Simulation summary

Formula, Symmetry, Method, Mass density [g/cm³], Average nearest-neighbour interatomic distance [Å], Lattice constant a [Å], Mean distance d_avg of the 14 nearest atoms from the Mn site [Å]
Co1 Mn2 Ni1, "P4/mmm, tetragonal", DFT-PBE, 7.790, 2.498, 2.900, 2.673